Simulation summary

compound; case; functional; remark; result
near-interface arsenic vacancy in the Al2O3/In-terminated InAs(001) stack; 5.1 Å into the InAs from interface 1, the upper cation-terminated (001) face of InAs against Al2O3, at a site bonded to 4 In, Fermi level at the VBM of InAs, against grey As; HISS; "one site in one model; the defect moves or rebonds away from this site; not checked against measurements"; formation energy of the defect with charge q = -3 6.76 eV
H interstitial near the amorphous Al2O3/amorphous Si3N4 interface; distance to interface 2 = 2.3 Å, in a-Si3N4, CN(N) = 1 at q = +1, CN(Al) = 1 and CN(Si) = 1 at q = -1, E_F - E_VBM(a-Si3N4) = 0, μ referenced to H2 molecules; DFT-r2SCAN; "one site in one model; the H stays a proton, with its electrons on the stack's own atoms; not checked against measurements"; formation energy of the defect with charge q = 0 1.77 eV
Zn-on-Hf substitutional defect near the amorphous HfO2/amorphous In3GaZn2O8 heterointerface; in a-HfO2 at 0.9 Å from interface 2, site with 8 bonds to O, E_F set at the a-In3GaZn2O8 valence-band edge, against hcp Zn and hcp Hf phases; HISS; "one site in one model; includes a wider rearrangement of the stack; a hybrid's energy for a metal is a doubtful reference; not checked against measurements"; "formation energy of the defect with charge q = +1 8.34 eV; formation energy of the defect with charge q = 0 9.53 eV"
interstitial O near the interface of amorphous HfO2 on monolayer WSe2; 0.2 Å into the monolayer WSe2 from interface 1, bonded to 1 Hf + 1 Se at charge 0, bonded to 3 Hf at charge -2, Fermi level at the VBM of monolayer WSe2, against O2 molecules; HSE06+D3(BJ); "one site in one model; the defect moves or rebonds away from this site; not converged with the cell's size; its depth differs with its charge; not checked against measurements"; formation energy of the defect with charge q = -2 -1.00 eV